Calculated properties

Formula & Space group & Case & Functional & Remark & Result \\
\hline
HfZrO4 & Pc & N on O's site, polar orthorhombic phase, Hf and Zr in alternate (001) planes, charge +2, spin 1/2, on the O site with 2 Hf and 1 Zr at a mean 2.11 Å, about C1 symmetry, nucleus: Hf with 6 O at 1.99 to 2.29 Å and 1 N at 2.10 Å, 2.1 Å from the atom with the most spin & PBEsol on HSE06 geometries & - & net spin on the atom (in its Voronoi cell) 0.004 electrons \\
dissociative electron attachment to gas-phase NiFCl yielding Cl⁻ and NiF & - & - & ωB97M-V//ωB97X-D3(BJ) & not checked against measurements & thermochemical threshold energy at 0 K 0.54 eV \\
Zn(C$_{2}$H$_{5}$)(hfac)* → Zn(C$_{2}$H$_{5}$)* + hfac* on the Cu(111) surface & - & hfac: hexafluoroacetylacetonate & RPBE//rev-vdW-DF2 & this method puts whole depositions too far uphill & reaction energy (each species adsorbed separately) 0.21 eV \\
clean Ru(0001) & - & reaction BuCN → C5H8N* + H* (by C-H scission; BuCN = pentanenitrile), surface cell area 1.01 nm² & RPBE//r²SCAN+rVV10 & r2SCAN+rVV10 missed its lab check on barriers & activation barrier (from the adsorbed state) 1.02 eV; transition-state energy (relative to the separated reactants) 0.43 eV \\
aqueous Si-Ge scission with HF as the etching species (Si(GeH$_{3}$)(OH)$_{2}$-GeH$_{3}$ cluster for SiGe) & - & 3 additional explicit H₂O, etchant at 1 mol L⁻¹, associative reaction path & ωB97M-V/SMD//B3LYP-D4 & this method missed its lab check; ωB97M-V's barriers for Ge and SiGe are far above those from measured etch rates & gas-phase electronic part of the Gibbs energy barrier at 25 °C 23.4 kJ/mol; continuum solvation part of the Gibbs energy barrier at 25 °C -26.1 kJ/mol; zero-point part of the Gibbs energy barrier at 25 °C 2.6 kJ/mol; thermal enthalpy part of the Gibbs energy barrier at 25 °C -1.7 kJ/mol; entropic (-TΔS) part of the Gibbs energy barrier at 25 °C 55.4 kJ/mol \\
amorphous Ta2O5 with 4.7 OH per nm² & - & reaction C3H9OSi* + H2 → C3H10OSi + H* at a full inhibitor layer of (dimethylamino)trimethylsilane (bound by SiMe3(NMe2) + H* → SiC3H9* + C2H7N; 3.9 per nm²), 1.27 nm² cell & r²SCAN+rVV10 & one patch of a glass that a learned potential made; the slab has a lower form & Bader charge of the reacting O atom at the transition state -1.45 e \\
gas-phase dissociation HfCl3(OPh) → HfCl2(OPh) + Cl & - & - & PBE0-D3(BJ)//ωB97X-D3(BJ) & not checked against measurements & bond dissociation energy at 0 K 5.23 eV \\
a-Ga-Zn-O (cation ratio Ga:Zn = 2:1) & - & O atom (bonded to 3 Ga; 2.70 Å from the defect) at an O vacancy holding one H (charge -1; as H on metal; the missing O was bonded to 3 Ga; nearest metals Ga at 1.4 Å, Ga at 1.6 Å, Ga at 2.2 Å, Ga at 3.4 Å and Zn at 3.4 Å) & r²SCAN & such values missed their lab check; a learned potential made the glass; metals trap two of the electrons, and in HSE06 such forms are almost never as stable as charge +1 & quadrupole coupling C_Q of ¹⁷O 4.93 MHz; field-gradient asymmetry η 0.50 \\